Relaxed structures from a DFT study of Ru(CH3NC(CH3)NCH2)(Me-amd)(CO)2 adsorbed on Al/Ru-terminated RuAl(110)

They can include metastable forms and reference structures, such as a clean host or a free molecule. Learned potentials proposed many of the starting structures, and made any amorphous part.

A slab (Al56C10H17N4O2Ru57), relaxed in rev-vdW-DF2 with the first 56 atoms held:
146
Lattice="14.6617 0 0 -4.8872 12.0953 0 0 0 25" pbc="T T F"
Al 3.665 0 6
Al 10.996 0 6
Ru 1.222 0.864 6
Ru 8.553 0.864 6
Al 6.109 1.728 6
Al 13.44 1.728 6
Ru 3.665 2.592 6
Ru 10.996 2.592 6
Al 1.222 3.456 6
Al 8.553 3.456 6
Ru -1.222 4.32 6
Ru 6.109 4.32 6
Al 3.665 5.184 6
Al 10.996 5.184 6
Ru 1.222 6.048 6
Ru 8.553 6.048 6
Al -1.222 6.912 6
Al 6.109 6.912 6
Ru 3.665 7.776 6
Ru 10.996 7.776 6
Al 1.222 8.639 6
Al 8.553 8.639 6
Ru -1.222 9.503 6
Ru 6.109 9.503 6
Al -3.665 10.367 6
Al 3.665 10.367 6
Ru 1.222 11.231 6
Ru 8.553 11.231 6
Al 0 0 8.116
Al 7.331 0 8.116
Ru 4.887 0.864 8.116
Ru 12.218 0.864 8.116
Al 2.444 1.728 8.116
Al 9.774 1.728 8.116
Ru 0 2.592 8.116
Ru 7.331 2.592 8.116
Al 4.887 3.456 8.116
Al 12.218 3.456 8.116
Ru 2.444 4.32 8.116
Ru 9.774 4.32 8.116
Al 0 5.184 8.116
Al 7.331 5.184 8.116
Ru -2.444 6.048 8.116
Ru 4.887 6.048 8.116
Al 2.444 6.912 8.116
Al 9.774 6.912 8.116
Ru 0 7.776 8.116
Ru 7.331 7.776 8.116
Al -2.444 8.639 8.116
Al 4.887 8.639 8.116
Ru 2.444 9.503 8.116
Ru 9.774 9.503 8.116
Al 0 10.367 8.116
Al 7.331 10.367 8.116
Ru -2.444 11.231 8.116
Ru 4.887 11.231 8.116
Al 10.988 0.018 10.205
Ru 1.191 0.853 10.182
Ru 8.533 0.881 10.243
Al 6.113 1.736 10.217
Al 13.424 1.73 10.201
Ru 3.666 2.587 10.224
Ru 10.985 2.605 10.213
Al 1.221 3.452 10.212
Ru -1.214 4.322 10.203
Al 11.008 5.181 10.216
Ru 1.228 6.024 10.229
Al -1.205 6.908 10.186
Ru 3.682 7.772 10.211
Ru 11.017 7.782 10.198
Al 1.222 8.633 10.208
Al 8.566 8.649 10.153
Ru -1.224 9.494 10.208
Ru 6.108 9.522 10.223
Al -3.666 10.369 10.205
Al 3.647 10.372 10.19
Ru 1.199 11.232 10.212
Ru 8.549 11.234 10.212
Al -1.253 12.079 10.183
Al 8.557 3.463 10.259
Ru 6.117 4.35 10.261
Al 3.659 5.174 10.261
Ru 8.567 6.048 10.25
Al 6.136 6.937 10.257
Al 2.387 1.694 12.229
Al 7.318 0.004 12.339
Ru 4.854 0.749 12.258
Ru 12.209 0.89 12.306
Al 9.757 1.712 12.319
Ru -0.008 2.548 12.296
Al 4.859 3.368 12.279
Al 12.255 3.473 12.295
Al 0.049 5.122 12.339
Ru -2.366 6.073 12.29
Al 9.866 6.886 12.278
Al 2.4 6.954 12.274
Ru -0.038 7.738 12.307
Al 4.907 8.614 12.308
Ru 2.449 9.529 12.297
Ru 9.732 9.478 12.275
Ru -2.452 11.226 12.304
Ru 4.868 11.204 12.286
Al 9.767 12.067 12.346
Ru 9.846 4.28 12.429
Al 7.415 5.239 12.402
Ru 4.832 6.036 12.384
Ru 7.424 7.881 12.388
Al -2.479 8.66 12.35
Al -0.011 10.285 12.35
Al 7.31 10.431 12.351
Ru 7.268 2.589 12.47
Ru 2.493 4.347 12.487
N 3.844 3.566 14.181
N 7.65 5.632 14.33
Ru 5.879 4.406 14.442
C 3.207 4.819 14.438
N 4.269 5.819 14.392
C 7.479 7.101 14.386
C 7.027 2.624 14.469
N 9.628 4.429 14.537
H 4.105 1.533 14.641
H 11.029 2.913 14.925
H 6.571 7.392 14.924
H 8.345 7.562 14.89
H 2.451 2.13 14.967
C 3.519 2.396 15.014
H 3.099 7.475 15.033
C 8.696 5.134 15.114
H 4.848 7.708 15.132
O 7.419 1.904 15.334
C 4.052 6.97 15.276
C 10.659 3.833 15.393
H 1.455 4.082 15.437
H 11.511 4.529 15.49
H 1.654 5.834 15.546
C 2.196 4.881 15.558
H 3.811 2.576 16.061
C 5.848 4.219 16.32
H 4.034 6.663 16.336
H 10.274 3.582 16.392
H 2.685 4.765 16.544
C 8.715 5.484 16.578
H 7.89 6.165 16.818
H 9.665 5.965 16.858
H 8.604 4.583 17.2
O 5.805 4.073 17.471

A slab (Al56C10H17N4O2Ru57), relaxed in rev-vdW-DF2 with the first 56 atoms held:
146
Lattice="14.6617 0 0 -4.8872 12.0953 0 0 0 25" pbc="T T F"
Al 3.665 0 6
Al 10.996 0 6
Ru 1.222 0.864 6
Ru 8.553 0.864 6
Al 6.109 1.728 6
Al 13.44 1.728 6
Ru 3.665 2.592 6
Ru 10.996 2.592 6
Al 1.222 3.456 6
Al 8.553 3.456 6
Ru -1.222 4.32 6
Ru 6.109 4.32 6
Al 3.665 5.184 6
Al 10.996 5.184 6
Ru 1.222 6.048 6
Ru 8.553 6.048 6
Al -1.222 6.912 6
Al 6.109 6.912 6
Ru 3.665 7.776 6
Ru 10.996 7.776 6
Al 1.222 8.639 6
Al 8.553 8.639 6
Ru -1.222 9.503 6
Ru 6.109 9.503 6
Al -3.665 10.367 6
Al 3.665 10.367 6
Ru 1.222 11.231 6
Ru 8.553 11.231 6
Al 0 0 8.116
Al 7.331 0 8.116
Ru 4.887 0.864 8.116
Ru 12.218 0.864 8.116
Al 2.444 1.728 8.116
Al 9.774 1.728 8.116
Ru 0 2.592 8.116
Ru 7.331 2.592 8.116
Al 4.887 3.456 8.116
Al 12.218 3.456 8.116
Ru 2.444 4.32 8.116
Ru 9.774 4.32 8.116
Al 0 5.184 8.116
Al 7.331 5.184 8.116
Ru -2.444 6.048 8.116
Ru 4.887 6.048 8.116
Al 2.444 6.912 8.116
Al 9.774 6.912 8.116
Ru 0 7.776 8.116
Ru 7.331 7.776 8.116
Al -2.444 8.639 8.116
Al 4.887 8.639 8.116
Ru 2.444 9.503 8.116
Ru 9.774 9.503 8.116
Al 0 10.367 8.116
Al 7.331 10.367 8.116
Ru -2.444 11.231 8.116
Ru 4.887 11.231 8.116
Al 3.678 0.004 10.191
Ru 1.228 0.858 10.203
Ru 8.562 0.869 10.224
Al 6.106 1.729 10.201
Al 13.45 1.739 10.21
Ru 3.659 2.595 10.207
Ru 11 2.586 10.209
Al 1.205 3.447 10.216
Al 8.55 3.459 10.197
Ru -1.238 4.325 10.194
Ru 6.099 4.33 10.218
Al 3.672 5.187 10.199
Al 10.977 5.176 10.202
Ru 8.547 6.066 10.207
Al -1.198 6.916 10.213
Al 6.106 6.908 10.245
Ru 3.636 7.773 10.238
Ru 11.002 7.765 10.204
Al 8.569 8.646 10.212
Ru -1.23 9.502 10.22
Ru 6.131 9.502 10.2
Al -3.673 10.364 10.206
Ru 1.229 11.21 10.204
Ru 8.559 11.248 10.196
Al 6.09 12.093 10.221
Ru 1.245 6.052 10.262
Al 1.194 8.621 10.275
Al 3.679 10.386 10.265
Al 4.915 8.702 12.167
Al 7.297 0.033 12.268
Ru 4.86 0.876 12.295
Ru 12.235 0.858 12.287
Al 2.418 1.736 12.339
Al 9.795 1.703 12.337
Ru -0.019 2.577 12.327
Ru 7.34 2.59 12.301
Al 12.214 3.448 12.34
Al 4.919 3.47 12.322
Ru 2.488 4.29 12.274
Ru 9.761 4.294 12.299
Al -0.009 5.138 12.279
Al 7.35 5.144 12.289
Ru 12.196 6.014 12.264
Al 9.797 6.897 12.336
Al -2.481 8.679 12.305
Ru 9.775 9.501 12.302
Al 0.014 10.364 12.293
Al 7.348 10.379 12.272
Ru -2.429 11.266 12.283
Al -4.88 12.08 12.34
Ru 4.951 6.113 12.446
Ru 7.378 7.758 12.382
Ru 2.474 9.526 12.4
Al 2.404 6.885 12.536
Ru -0.123 7.761 12.524
Ru 4.823 11.225 12.543
C 5.703 7.173 13.953
N 0.299 7.434 14.416
N 2.766 9.971 14.437
N 5.054 10.041 14.359
O 6.809 7.345 14.501
C -1.021 7.86 14.51
Ru 3.906 8.173 14.473
C 3.918 10.865 14.485
N 2.394 6.548 14.613
H 3.888 5.071 14.741
H -1.751 7.092 14.806
H -1.202 8.841 14.972
H 6.997 9.565 15.008
H 1.225 11.284 15.101
H 2.241 4.491 15.151
C 1.207 6.949 15.21
H 0.887 9.546 15.247
H 6.569 11.292 15.178
H 7.933 0.558 15.33
C 2.954 5.333 15.25
C 6.191 10.264 15.267
H 9.7 0.52 15.365
C 1.669 10.302 15.35
C 3.914 11.998 15.483
H 3.18 5.484 16.318
C 4.357 7.899 16.276
H 5.885 10.066 16.308
H 2.013 10.32 16.399
H 3.886 11.613 16.52
C 0.93 6.778 16.674
H 0.734 5.72 16.914
H 0.047 7.362 16.959
H 1.79 7.1 17.278
O 4.629 7.703 17.391

A slab (Al56C10H17N4O2Ru57), relaxed in rev-vdW-DF2 with the first 56 atoms held:
146
Lattice="14.6617 0 0 -4.8872 12.0953 0 0 0 25" pbc="T T F"
Al 3.665 0 6
Al 10.996 0 6
Ru 1.222 0.864 6
Ru 8.553 0.864 6
Al 6.109 1.728 6
Al 13.44 1.728 6
Ru 3.665 2.592 6
Ru 10.996 2.592 6
Al 1.222 3.456 6
Al 8.553 3.456 6
Ru -1.222 4.32 6
Ru 6.109 4.32 6
Al 3.665 5.184 6
Al 10.996 5.184 6
Ru 1.222 6.048 6
Ru 8.553 6.048 6
Al -1.222 6.912 6
Al 6.109 6.912 6
Ru 3.665 7.776 6
Ru 10.996 7.776 6
Al 1.222 8.639 6
Al 8.553 8.639 6
Ru -1.222 9.503 6
Ru 6.109 9.503 6
Al -3.665 10.367 6
Al 3.665 10.367 6
Ru 1.222 11.231 6
Ru 8.553 11.231 6
Al 0 0 8.116
Al 7.331 0 8.116
Ru 4.887 0.864 8.116
Ru 12.218 0.864 8.116
Al 2.444 1.728 8.116
Al 9.774 1.728 8.116
Ru 0 2.592 8.116
Ru 7.331 2.592 8.116
Al 4.887 3.456 8.116
Al 12.218 3.456 8.116
Ru 2.444 4.32 8.116
Ru 9.774 4.32 8.116
Al 0 5.184 8.116
Al 7.331 5.184 8.116
Ru -2.444 6.048 8.116
Ru 4.887 6.048 8.116
Al 2.444 6.912 8.116
Al 9.774 6.912 8.116
Ru 0 7.776 8.116
Ru 7.331 7.776 8.116
Al -2.444 8.639 8.116
Al 4.887 8.639 8.116
Ru 2.444 9.503 8.116
Ru 9.774 9.503 8.116
Al 0 10.367 8.116
Al 7.331 10.367 8.116
Ru -2.444 11.231 8.116
Ru 4.887 11.231 8.116
Al 1.201 8.608 10.146
Al 3.657 -0.001 10.194
Ru 1.212 0.859 10.204
Ru 8.556 0.876 10.208
Al 6.111 1.743 10.197
Al 13.435 1.73 10.204
Ru 3.654 2.596 10.204
Ru 10.996 2.587 10.217
Al 1.218 3.444 10.204
Al 8.555 3.466 10.206
Ru -1.236 4.315 10.204
Ru 6.103 4.33 10.227
Al 3.689 5.195 10.247
Al 10.998 5.182 10.202
Ru 1.235 6.043 10.224
Ru 8.562 6.059 10.207
Al -1.226 6.895 10.245
Al 6.127 6.912 10.216
Ru 10.998 7.765 10.205
Al 8.559 8.648 10.194
Ru -1.202 9.507 10.248
Ru 6.109 9.499 10.231
Al -3.667 10.362 10.191
Al 3.703 10.403 10.206
Ru 8.549 11.242 10.207
Al 6.089 12.085 10.23
Ru 3.675 7.777 10.259
Ru 1.206 11.219 10.262
Al 0.013 5.153 12.23
Al 14.624 0.008 12.346
Al 7.309 0.081 12.305
Ru 4.872 0.861 12.267
Ru 12.206 0.882 12.293
Al 2.431 1.713 12.335
Ru -0.017 2.581 12.3
Ru 7.348 2.615 12.307
Al 4.91 3.432 12.339
Ru 2.469 4.251 12.293
Ru 9.827 4.331 12.296
Al 7.399 5.171 12.312
Al 2.407 6.936 12.337
Al 9.823 6.905 12.337
Ru 7.421 7.772 12.295
Al -2.516 8.682 12.265
Al 4.827 8.662 12.316
Ru 9.751 9.525 12.29
Ru 2.395 9.599 12.255
Al 7.29 10.402 12.317
Ru -2.49 11.257 12.284
Al 9.771 1.74 12.359
Al 12.229 3.477 12.352
Ru 4.994 6.013 12.448
Ru -0.017 7.811 12.357
Ru 4.843 11.249 12.427
Ru -2.373 6.098 12.492
Al -0.083 10.382 12.643
N 4.99 7.585 13.984
C 3.076 9.819 14.08
N 2.753 6.721 14.299
H 7.155 7.702 14.316
N -0.722 7.864 14.26
H 2.274 4.618 14.441
C 4.188 6.537 14.424
C -1.688 6.787 14.435
O 3.971 10.519 14.56
H 0.922 5.78 14.717
Ru 1.624 8.545 14.668
N 0.021 10.037 14.665
C 6.161 7.992 14.78
C 1.992 5.618 14.895
H -1.232 5.904 14.916
H 6.135 9.082 14.915
H -2.557 7.115 15.028
H 0.716 11.973 15.024
C -0.539 8.872 15.172
H 5.757 5.508 15.493
H 4.197 4.705 15.575
C 4.679 5.688 15.578
C 0.129 11.203 15.551
H 6.177 7.523 15.773
H -0.867 11.625 15.76
H 2.153 5.53 15.982
C 2.243 8.589 16.421
H -2.236 9.219 16.423
C -1.209 8.819 16.51
H 0.642 10.962 16.494
H 4.469 6.174 16.55
H -1.273 7.785 16.869
H -0.672 9.419 17.252
O 2.74 8.599 17.476

A slab (Al56C10H17N4O2Ru57), relaxed in rev-vdW-DF2 with the first 56 atoms held:
146
Lattice="14.6617 0 0 -4.8872 12.0953 0 0 0 25" pbc="T T F"
Al 3.665 0 6
Al 10.996 0 6
Ru 1.222 0.864 6
Ru 8.553 0.864 6
Al 6.109 1.728 6
Al 13.44 1.728 6
Ru 3.665 2.592 6
Ru 10.996 2.592 6
Al 1.222 3.456 6
Al 8.553 3.456 6
Ru -1.222 4.32 6
Ru 6.109 4.32 6
Al 3.665 5.184 6
Al 10.996 5.184 6
Ru 1.222 6.048 6
Ru 8.553 6.048 6
Al -1.222 6.912 6
Al 6.109 6.912 6
Ru 3.665 7.776 6
Ru 10.996 7.776 6
Al 1.222 8.639 6
Al 8.553 8.639 6
Ru -1.222 9.503 6
Ru 6.109 9.503 6
Al -3.665 10.367 6
Al 3.665 10.367 6
Ru 1.222 11.231 6
Ru 8.553 11.231 6
Al 0 0 8.116
Al 7.331 0 8.116
Ru 4.887 0.864 8.116
Ru 12.218 0.864 8.116
Al 2.444 1.728 8.116
Al 9.774 1.728 8.116
Ru 0 2.592 8.116
Ru 7.331 2.592 8.116
Al 4.887 3.456 8.116
Al 12.218 3.456 8.116
Ru 2.444 4.32 8.116
Ru 9.774 4.32 8.116
Al 0 5.184 8.116
Al 7.331 5.184 8.116
Ru -2.444 6.048 8.116
Ru 4.887 6.048 8.116
Al 2.444 6.912 8.116
Al 9.774 6.912 8.116
Ru 0 7.776 8.116
Ru 7.331 7.776 8.116
Al -2.444 8.639 8.116
Al 4.887 8.639 8.116
Ru 2.444 9.503 8.116
Ru 9.774 9.503 8.116
Al 0 10.367 8.116
Al 7.331 10.367 8.116
Ru -2.444 11.231 8.116
Ru 4.887 11.231 8.116
Al 11.003 0.012 10.18
Ru 1.202 0.872 10.211
Ru 8.534 0.878 10.219
Al 6.113 1.731 10.232
Al 13.422 1.728 10.214
Ru 3.639 2.575 10.186
Ru 10.986 2.622 10.213
Al 1.232 3.468 10.246
Al 8.552 3.451 10.242
Ru -1.216 4.315 10.22
Ru 6.109 4.311 10.202
Al 11.015 5.189 10.241
Ru 1.229 6.032 10.2
Ru 8.604 6.044 10.191
Al -1.214 6.906 10.214
Ru 11.005 7.79 10.206
Al 1.227 8.627 10.188
Al 8.534 8.633 10.209
Ru -1.218 9.499 10.201
Al -3.654 10.379 10.194
Al 3.647 10.366 10.191
Ru 1.207 11.234 10.209
Ru 8.56 11.225 10.208
Al -1.245 12.086 10.216
Al 3.679 5.179 10.271
Al 6.143 6.933 10.251
Ru 3.697 7.756 10.262
Ru 6.093 9.509 10.253
Al 7.388 5.216 12.107
Al 9.752 1.746 12.244
Al 4.878 3.405 12.188
Al 7.304 0.049 12.317
Al 14.618 0.015 12.349
Ru 12.166 0.84 12.301
Ru 4.836 0.853 12.284
Al 2.407 1.731 12.342
Ru -0.034 2.591 12.303
Ru -2.406 6.046 12.309
Al 2.428 6.903 12.264
Al 9.826 6.903 12.302
Ru 0.026 7.789 12.297
Al -2.416 8.626 12.335
Ru 9.808 9.511 12.272
Ru 2.36 9.574 12.272
Al 7.353 10.337 12.31
Al -0.074 10.383 12.35
Ru -2.502 11.226 12.322
Ru 4.882 11.271 12.258
Al 12.192 3.447 12.35
Ru 2.462 4.326 12.406
Al 0.033 5.181 12.359
Al 4.795 8.711 12.364
Ru 4.963 6.003 12.547
Ru 7.376 7.757 12.49
Ru 7.297 2.633 12.566
Ru 9.776 4.313 12.602
N 4.917 7.703 14.002
C 4.683 4.899 14.2
C 6.281 8.041 14.348
C 8.294 2.677 14.528
N 8.844 4.014 14.504
N 7.198 6.986 14.495
N 6.899 2.789 14.605
Ru 6.67 4.856 14.584
C 10.19 4.248 14.727
O 3.668 4.43 14.697
H 2.979 7.372 14.783
H 10.046 1.458 14.97
H 5.679 10.019 14.954
H 10.812 3.425 15.093
H 10.457 5.223 15.14
C 3.978 7.667 15.141
H 8.501 0.647 15.224
H 6.312 0.814 15.164
H 5.029 2.055 15.182
H 8.807 8.203 15.219
C 9.013 1.614 15.317
H 9.068 6.451 15.282
C 6.397 9.245 15.272
H 7.396 9.696 15.256
C 6.089 1.866 15.401
C 8.322 7.238 15.417
H 3.883 8.66 15.609
H 4.292 6.938 15.904
H 6.162 8.963 16.314
H 9.045 1.904 16.383
C 6.289 5.038 16.409
H 6.268 2.05 16.475
H 7.966 7.206 16.462
O 5.941 5.143 17.514

A slab (Al56C10H17N4O2Ru57), relaxed in rev-vdW-DF2 with the first 56 atoms held:
146
Lattice="14.6617 0 0 -4.8872 12.0953 0 0 0 25" pbc="T T F"
Al 3.665 0 6
Al 10.996 0 6
Ru 1.222 0.864 6
Ru 8.553 0.864 6
Al 6.109 1.728 6
Al 13.44 1.728 6
Ru 3.665 2.592 6
Ru 10.996 2.592 6
Al 1.222 3.456 6
Al 8.553 3.456 6
Ru -1.222 4.32 6
Ru 6.109 4.32 6
Al 3.665 5.184 6
Al 10.996 5.184 6
Ru 1.222 6.048 6
Ru 8.553 6.048 6
Al -1.222 6.912 6
Al 6.109 6.912 6
Ru 3.665 7.776 6
Ru 10.996 7.776 6
Al 1.222 8.639 6
Al 8.553 8.639 6
Ru -1.222 9.503 6
Ru 6.109 9.503 6
Al -3.665 10.367 6
Al 3.665 10.367 6
Ru 1.222 11.231 6
Ru 8.553 11.231 6
Al 0 0 8.116
Al 7.331 0 8.116
Ru 4.887 0.864 8.116
Ru 12.218 0.864 8.116
Al 2.444 1.728 8.116
Al 9.774 1.728 8.116
Ru 0 2.592 8.116
Ru 7.331 2.592 8.116
Al 4.887 3.456 8.116
Al 12.218 3.456 8.116
Ru 2.444 4.32 8.116
Ru 9.774 4.32 8.116
Al 0 5.184 8.116
Al 7.331 5.184 8.116
Ru -2.444 6.048 8.116
Ru 4.887 6.048 8.116
Al 2.444 6.912 8.116
Al 9.774 6.912 8.116
Ru 0 7.776 8.116
Ru 7.331 7.776 8.116
Al -2.444 8.639 8.116
Al 4.887 8.639 8.116
Ru 2.444 9.503 8.116
Ru 9.774 9.503 8.116
Al 0 10.367 8.116
Al 7.331 10.367 8.116
Ru -2.444 11.231 8.116
Ru 4.887 11.231 8.116
Al 3.666 0.009 10.196
Ru 1.217 0.88 10.226
Ru 8.538 0.86 10.197
Al 6.096 1.721 10.219
Ru 3.664 2.603 10.207
Ru 10.993 2.575 10.205
Al 1.205 3.445 10.23
Al 8.57 3.456 10.227
Ru -1.206 4.332 10.238
Ru 6.117 4.308 10.206
Al 3.685 5.2 10.19
Al 10.984 5.163 10.243
Ru 1.21 6.034 10.249
Ru 8.557 6.027 10.223
Al 6.114 6.901 10.211
Ru 3.68 7.794 10.184
Ru 11 7.758 10.202
Al 1.216 8.632 10.207
Al 8.557 8.638 10.193
Ru -1.201 9.511 10.22
Ru 6.106 9.496 10.205
Al -3.667 10.368 10.194
Al 3.668 10.373 10.199
Ru 1.224 11.226 10.214
Ru 8.545 11.246 10.208
Al 6.103 12.084 10.228
Al 13.45 1.735 10.252
Al -1.209 6.926 10.264
Al 12.186 3.438 12.223
Al 2.483 6.955 12.24
Al 7.297 0.013 12.344
Ru 4.838 0.845 12.312
Al 2.413 1.743 12.332
Al 9.773 1.682 12.275
Ru 7.341 2.583 12.292
Al 4.933 3.429 12.345
Ru 2.524 4.314 12.255
Al 7.314 5.193 12.345
Ru 4.886 6.041 12.304
Al 9.759 6.908 12.288
Ru 7.341 7.787 12.292
Al 4.896 8.617 12.344
Al -2.469 8.703 12.254
Ru 2.456 9.507 12.283
Ru 9.753 9.519 12.285
Al 0.018 10.346 12.342
Al 7.308 10.369 12.306
Ru -2.431 11.25 12.291
Ru 4.838 11.201 12.303
Al -4.877 12.091 12.301
Ru 12.223 0.847 12.381
Al 0.047 5.182 12.38
Ru -2.447 6.132 12.379
Ru 9.773 4.28 12.487
Ru -0.058 7.766 12.5
Ru -0.023 2.607 12.618
C 11.125 4.179 14.149
N 0.215 6.286 14.168
N -2.093 6.606 14.383
C -0.789 7.252 14.44
N 12.224 0.957 14.489
N -0.746 2.58 14.538
Ru -1.676 4.575 14.542
H 2.1 5.483 14.647
H 5.623 11.842 14.614
C 0.655 2.586 14.659
O 10.071 4.061 14.769
H 11.297 8.238 14.912
H 1.109 3.51 15.026
H 1.112 1.672 15.056
C 1.382 6.213 15.064
H 10.602 6.61 15.122
C 13.131 1.605 15.165
H 1.913 7.173 15.16
C 11.52 7.201 15.227
C 11.314 0.109 15.274
H 0.432 8.727 15.426
C -0.548 8.251 15.548
H -1.302 9.047 15.523
H 6.956 11.326 15.682
H 10.857 0.675 16.102
H 1.066 5.864 16.063
H -2.844 7.203 16.288
C 12.786 4.561 16.411
H -0.585 7.764 16.541
C 13.373 1.4 16.633
H 13.64 0.35 16.834
H -0.482 2.048 16.991
H 12.468 1.622 17.219
O 12.551 4.619 17.551

A slab (Al56C10H17N4O2Ru57), relaxed in rev-vdW-DF2 with the first 56 atoms held:
146
Lattice="14.6617 0 0 -4.8872 12.0953 0 0 0 25" pbc="T T F"
Al 3.665 0 6
Al 10.996 0 6
Ru 1.222 0.864 6
Ru 8.553 0.864 6
Al 6.109 1.728 6
Al 13.44 1.728 6
Ru 3.665 2.592 6
Ru 10.996 2.592 6
Al 1.222 3.456 6
Al 8.553 3.456 6
Ru -1.222 4.32 6
Ru 6.109 4.32 6
Al 3.665 5.184 6
Al 10.996 5.184 6
Ru 1.222 6.048 6
Ru 8.553 6.048 6
Al -1.222 6.912 6
Al 6.109 6.912 6
Ru 3.665 7.776 6
Ru 10.996 7.776 6
Al 1.222 8.639 6
Al 8.553 8.639 6
Ru -1.222 9.503 6
Ru 6.109 9.503 6
Al -3.665 10.367 6
Al 3.665 10.367 6
Ru 1.222 11.231 6
Ru 8.553 11.231 6
Al 0 0 8.116
Al 7.331 0 8.116
Ru 4.887 0.864 8.116
Ru 12.218 0.864 8.116
Al 2.444 1.728 8.116
Al 9.774 1.728 8.116
Ru 0 2.592 8.116
Ru 7.331 2.592 8.116
Al 4.887 3.456 8.116
Al 12.218 3.456 8.116
Ru 2.444 4.32 8.116
Ru 9.774 4.32 8.116
Al 0 5.184 8.116
Al 7.331 5.184 8.116
Ru -2.444 6.048 8.116
Ru 4.887 6.048 8.116
Al 2.444 6.912 8.116
Al 9.774 6.912 8.116
Ru 0 7.776 8.116
Ru 7.331 7.776 8.116
Al -2.444 8.639 8.116
Al 4.887 8.639 8.116
Ru 2.444 9.503 8.116
Ru 9.774 9.503 8.116
Al 0 10.367 8.116
Al 7.331 10.367 8.116
Ru -2.444 11.231 8.116
Ru 4.887 11.231 8.116
Al 10.998 0.002 10.211
Ru 1.229 0.858 10.228
Ru 8.559 0.87 10.195
Al 6.108 1.735 10.206
Al 13.44 1.729 10.191
Ru 3.677 2.589 10.218
Ru 10.995 2.59 10.204
Al 1.224 3.462 10.199
Al 8.559 3.463 10.204
Ru -1.233 4.327 10.212
Ru 6.114 4.326 10.207
Al 3.663 5.192 10.206
Al 10.995 5.184 10.221
Ru 8.54 6.048 10.196
Ru 1.214 6.066 10.227
Al -1.221 6.91 10.229
Al 6.106 6.926 10.219
Ru 3.658 7.792 10.228
Ru 10.985 7.777 10.197
Al 1.226 8.646 10.234
Al 8.543 8.641 10.239
Ru -1.232 9.502 10.22
Ru 6.101 9.501 10.206
Al 3.646 10.36 10.24
Ru 1.213 11.243 10.193
Ru 8.559 11.223 10.211
Al 3.644 0.007 10.269
Al -3.679 10.381 10.255
Al 9.81 6.83 12.248
Al -2.546 8.664 12.213
Al -0.017 10.459 12.204
Ru 12.243 0.887 12.299
Al 2.431 1.734 12.319
Al 9.788 1.704 12.336
Ru -0.018 2.573 12.289
Ru 7.355 2.606 12.278
Al 4.913 3.484 12.326
Al 12.21 3.453 12.341
Ru 2.474 4.29 12.301
Ru 9.772 4.286 12.301
Al 0.064 5.123 12.299
Al 7.35 5.205 12.343
Ru 4.913 6.052 12.298
Al 2.484 6.866 12.322
Al 7.294 10.421 12.271
Ru 4.881 11.232 12.302
Al -4.873 12.06 12.298
Al 2.454 12.086 12.264
Ru 4.895 0.912 12.385
Ru -2.387 6.034 12.385
Ru 7.365 7.784 12.395
Al 4.894 8.646 12.354
Ru 2.373 9.478 12.438
Ru 0.028 7.7 12.52
Ru 9.703 9.483 12.5
Ru -2.382 11.269 12.532
C 0.662 9.214 13.85
C -1.465 7.319 13.882
C 8.412 8.944 14.186
Ru -1.363 9.332 14.234
H 7.855 7.926 14.288
N 9.791 8.905 14.432
N 4.972 0.593 14.466
O -1.936 6.372 14.546
H 6.631 1.876 14.57
O 1.617 9.403 14.635
N -1.943 11.46 14.598
H 7.855 9.709 14.752
H -4.007 11.25 14.971
C 6.14 1.115 15.197
C -0.786 12.006 15.172
H 6.871 0.312 15.396
H 1.567 0.734 15.443
C -3.142 11.74 15.428
C 10.472 8.642 15.553
N -2.883 8.855 15.645
H 5.853 1.59 16.148
H 8.635 8.032 16.514
H -3.046 11.379 16.463
C 9.708 8.084 16.727
C -0.562 11.779 16.65
H -1.123 8.608 16.759
H 0.473 11.453 16.823
C -2.2 8.396 16.853
H 10.065 7.068 16.959
H -2.302 7.307 16.996
H -1.228 11.006 17.041
H 4.161 0.606 17.233
H 9.859 8.698 17.628
H -2.561 8.912 17.76
